crystal	case	functional	mean length of its F-Mo bonds to the surface (before the kick) [Å]	Bader charge of the kicked F (before the kick) [e]	mean Bader charge of the Mo bonded to it (before the kick) [e]
initially clean Mo(110) with 10.7 F atoms added per nm²	recoil ejection of F from the surface, kick along the outward normal to the F atom, which has 2 F-Mo bonds to the surface and is outermost, 0.84 nm² cell at 0 K	DFT (r2SCAN)	2.09	-0.62	0.53